First-principles data

BaTiO3 in C2221
functional: PBEsol0
calculated widest gap near the Fermi level: 4.297 eV
calculated gap between filled and empty levels: 4.297 eV
measured: BaTiO3 (P4mm): band gap = 3.25 eV

tetragonal CoScC2 in No. 129
functional: PBEsol
formation energy: -0.42 eV per atom

orthorhombic Al7AgCa2 in No. 21, aluminum-site tin (site 4 of 5), 1/21 substitution
functional: PBEsol
lattice constant a: 6.034 Å
lattice constant b: 6.029 Å
lattice constant c: 11.38 Å
mean distance from the doped site to its 5 nearest neighbours: 2.756 Å
change in volume per atom: 1.596 %

monoclinic AgP3O8 (110) surface in No. 12, 8.2 Å thin film
functional: r2SCAN
calculated smallest direct gap: 3.740 eV

tetragonal AlNiTi2 in No. 123, neutral hydrogen at an interstitial site, 32-site supercell
functional: HSEsol
density of states within about 0.4 eV of the Fermi level: 0.711 states/eV per atom

tetragonal Pt2BaAs2 in No. 139, neutral antisite platinum on the arsenic sublattice (6-fold site), 30-atom supercell, elemental reference states
functional: PET-OMAD-S (machine-learned potential)
formation energy: 1.33 eV

hexagonal AlFe6Ge in No. 187, neutral vacant iron site (site 2 of 2), 24-site supercell
functional: HISS
remark: doubtful: the cells may be in different spin or electronic states, so their differences needn't come from the stated change
density of states within about 0.4 eV of the Fermi level: 0.299 states/eV per atom
spin polarisation near the Fermi level: -19.56 %
net spin moment of the cell: 47.73 μB
largest spin moment on one atom: 3.099 μB

tetragonal SnNi2Lu2 in No. 127
functional: PET-OMat-S (machine-learned potential)
bulk modulus: 94 GPa

tetragonal In4Ca9 in No. 87
functional: PET-OMat-S (machine-learned potential)
lowest optical phonon at the zone centre (negative if imaginary): 45.65 cm⁻¹

monoclinic Zn5CdS6 in No. 8, neutral vacant sulfur site (site 4 of 6), 48-site supercell
functional: LDA
calculated widest gap near the Fermi level: 2.065 eV
calculated gap between filled and empty levels: 2.065 eV

La2Au3ZnGa4 in P-4m2, Ge substituting for Ga (site 1 of 3), 1 in 16
functional: r2SCAN
density of states within about 0.4 eV of the Fermi level: 0.417 states/eV per atom

HfCoNiIn in F-43m, (110) surface, 8.7 Å film
functional: PBEsol
magnetic moment: 0.00 μB per atom

tetragonal ZnRuSc4 (110) surface in No. 123, 9.1 Å thin film
functional: r2SCAN
work function: 3.67 eV

trigonal CoTiGe in No. 157, cobalt-site magnesium, 1/9 substitution
functional: PBEsol
lattice constant a: 6.250 Å
lattice constant c: 3.580 Å
mean distance from the doped site to its 12 nearest neighbours: 2.760 Å
change in volume per atom: 2.459 %

Sc3RhGa2 in P4/mmm
functional: PET-OMAD-S (machine-learned potential)
bulk modulus: 96 GPa

cubic AlPtCoMn (110) surface in No. 216, 8.4 Å thin film
functional: LDA
remark: doubtful: it includes the strain energy of another functional's geometry
surface energy: 2.49 J/m²